Computed values

Calculations on monoclinic Si2GeO6 (C2) (+0.75% biaxial strain in the (001) plane) with DFT-PBE yield a conduction-band effective mass of 0.54 mₑ.
Calculations on hexagonal SrAlSn (P-6m2) with DFT-PBEsol yield a volume of 28.2 Å3/atom.